We ran r2SCAN on ZnGaAlSe4 (space group I-4) (remark: signs depend on the cell's orientation) and found that its ionic contribution to the Pockels coefficient r63 is -0.17 pm/V, its ionic contribution to the Pockels coefficient r41 is -0.17 pm/V, its ionic contribution to the Pockels coefficient r51 is 0.03 pm/V and its ionic contribution to the Pockels coefficient r13 is -0.03 pm/V.

We ran r2SCAN on Ca4Al2Si2O11 (space group C2) (remark: signs depend on the cell's orientation) and found that its ionic contribution to the Pockels coefficient r32 is 1.04 pm/V, its ionic contribution to the Pockels coefficient r43 is 0.61 pm/V, its ionic contribution to the Pockels coefficient r12 is -0.31 pm/V, its ionic contribution to the Pockels coefficient r61 is -0.19 pm/V, its ionic contribution to the Pockels coefficient r52 is -0.25 pm/V and its ionic contribution to the Pockels coefficient r22 is -0.12 pm/V.

When tugtupite (Na4BeAlSi4O12Cl) is calculated with r2SCAN (remark: signs depend on the cell's orientation), the ionic contribution to the Pockels coefficient r63 is 0.00 pm/V, the ionic contribution to the Pockels coefficient r41 is 0.02 pm/V, the ionic contribution to the Pockels coefficient r13 is -0.08 pm/V and the ionic contribution to the Pockels coefficient r51 is 0.02 pm/V.

We ran r2SCAN on triclinic ZnGa2SeS3 (space group P1, triclinic) (remark: signs depend on the cell's orientation) and found that its ionic contribution to the Pockels coefficient r41 is 0.39 pm/V, its ionic contribution to the Pockels coefficient r52 is 0.37 pm/V, its ionic contribution to the Pockels coefficient r63 is 0.28 pm/V, its ionic contribution to the Pockels coefficient r11 is 0.17 pm/V, its ionic contribution to the Pockels coefficient r53 is 0.13 pm/V and its ionic contribution to the Pockels coefficient r31 is 0.03 pm/V.

We ran r2SCAN on monoclinic calcium samarium oxyborate (space group Cm, monoclinic) (remark: signs depend on the cell's orientation) and found that its ionic contribution to the Pockels coefficient r42 is -1.20 pm/V, its ionic contribution to the Pockels coefficient r62 is -0.50 pm/V, its ionic contribution to the Pockels coefficient r31 is 0.67 pm/V, its ionic contribution to the Pockels coefficient r33 is 0.77 pm/V, its ionic contribution to the Pockels coefficient r21 is -0.32 pm/V and its ionic contribution to the Pockels coefficient r53 is 0.45 pm/V.

We ran r2SCAN on Ca2ZnAsP (space group Cmc21) (remark: signs depend on the cell's orientation) and found that its ionic contribution to the Pockels coefficient r23 is 0.39 pm/V, its ionic contribution to the Pockels coefficient r51 is -0.19 pm/V, its ionic contribution to the Pockels coefficient r42 is -0.39 pm/V, its ionic contribution to the Pockels coefficient r13 is 0.13 pm/V and its ionic contribution to the Pockels coefficient r33 is -0.82 pm/V.

When Zn5Se4S (space group P3m1) is calculated with r2SCAN (remark: signs depend on the cell's orientation), the ionic contribution to the Pockels coefficient r33 is 0.20 pm/V, the ionic contribution to the Pockels coefficient r13 is -0.25 pm/V, the ionic contribution to the Pockels coefficient r51 is -0.22 pm/V and the ionic contribution to the Pockels coefficient r22 is -0.04 pm/V.

When lizardite-1T (Mg3Si2O5(OH)4) is calculated with r2SCAN and r2SCAN+rVV10 (remark: signs depend on the cell's orientation), the ionic contribution to the Pockels coefficient r33 is 1.64 pm/V, the ionic contribution to the Pockels coefficient r13 is 0.46 pm/V, the ionic contribution to the Pockels coefficient r11 is 0.06 pm/V and the ionic contribution to the Pockels coefficient r51 is -0.17 pm/V.

When Sr2SnS4 (space group Ama2) is calculated with r2SCAN and r2SCAN+rVV10 (remark: signs depend on the cell's orientation), the ionic contribution to the Pockels coefficient r42 is 0.82 pm/V, the ionic contribution to the Pockels coefficient r23 is 0.09 pm/V, the ionic contribution to the Pockels coefficient r13 is -0.59 pm/V, the ionic contribution to the Pockels coefficient r33 is 1.08 pm/V and the ionic contribution to the Pockels coefficient r51 is -0.03 pm/V.

We ran r2SCAN and r2SCAN+rVV10 on orthorhombic Cu3NbTe2Se2 (space group Cmm2, orthorhombic) (remark: signs depend on the cell's orientation) and found that its ionic contribution to the Pockels coefficient r51 is 0.12 pm/V, its ionic contribution to the Pockels coefficient r13 is 0.44 pm/V, its ionic contribution to the Pockels coefficient r33 is -0.29 pm/V, its ionic contribution to the Pockels coefficient r23 is -0.14 pm/V and its ionic contribution to the Pockels coefficient r42 is -0.31 pm/V.

We ran r2SCAN on tetragonal MgZn2BeO4 (space group I-42m, tetragonal) (remark: signs depend on the cell's orientation) and found that its ionic contribution to the Pockels coefficient r63 is -0.99 pm/V and its ionic contribution to the Pockels coefficient r41 is -0.80 pm/V.

When monoclinic POF (space group P21, monoclinic) is calculated with r2SCAN and r2SCAN+rVV10 (remark: signs depend on the cell's orientation), the ionic contribution to the Pockels coefficient r32 is -3.37 pm/V, the ionic contribution to the Pockels coefficient r43 is -2.22 pm/V, the ionic contribution to the Pockels coefficient r22 is -3.08 pm/V, the ionic contribution to the Pockels coefficient r52 is 1.60 pm/V, the ionic contribution to the Pockels coefficient r63 is 0.99 pm/V and the ionic contribution to the Pockels coefficient r41 is 0.77 pm/V.

When hexagonal SrP (space group P-62m, hexagonal) is calculated with r2SCAN and r2SCAN+rVV10 (remark: signs depend on the cell's orientation), the ionic contribution to the Pockels coefficient r11 is -0.03 pm/V.

When monoclinic ordered Mg0.5Zn0.5Se (space group Cm, monoclinic) is calculated with r2SCAN and r2SCAN+rVV10 (remark: signs depend on the cell's orientation), the ionic contribution to the Pockels coefficient r11 is 0.08 pm/V, the ionic contribution to the Pockels coefficient r23 is 0.06 pm/V, the ionic contribution to the Pockels coefficient r42 is -0.18 pm/V, the ionic contribution to the Pockels coefficient r31 is -0.09 pm/V, the ionic contribution to the Pockels coefficient r53 is -0.09 pm/V and the ionic contribution to the Pockels coefficient r21 is 0.04 pm/V.

When orthorhombic titanyl fluoride (space group C2221, orthorhombic) is calculated with r2SCAN and r2SCAN+rVV10 (remark: signs depend on the cell's orientation), the ionic contribution to the Pockels coefficient r52 is 0.86 pm/V, the ionic contribution to the Pockels coefficient r41 is -0.45 pm/V and the ionic contribution to the Pockels coefficient r63 is -0.46 pm/V.

We ran r2SCAN on orthorhombic ordered MgSn0.5Ge0.5N2 (space group Pmn21, orthorhombic) (remark: signs depend on the cell's orientation) and found that its ionic contribution to the Pockels coefficient r33 is -1.61 pm/V, its ionic contribution to the Pockels coefficient r23 is 1.01 pm/V, its ionic contribution to the Pockels coefficient r13 is 0.79 pm/V, its ionic contribution to the Pockels coefficient r51 is 0.59 pm/V and its ionic contribution to the Pockels coefficient r42 is 0.53 pm/V.